First-principles data

compound & space group & system & functional & remark & isotropic ¹¹⁵In hyperfine coupling a [MHz] & axial ¹¹⁵In hyperfine coupling b (A∥ = a + 2b) [MHz] \\
\hline
bixbyite In2O3 & Ia-3 & C on O's site next to Ga on In's site, charge +3, spin 1/2, on the In site with 6 O at a mean 2.19 Å, about C1 symmetry, nucleus: In with 5 O at 2.09 to 2.20 Å, with the most spin & r2SCAN on HSE06 geometries & probably depends on the cell's size; the isotropic part lacks core polarization & 715 & 10.1 \\